Simulation summary

r²SCAN predicts that MgZrNi [Fmmm] has a mean atomic volume of 17.8 Å^3/atom.
r²SCAN predicts that SrCeAlO4 [I4mm] has a mean atomic volume of 12.5 Å^3/atom.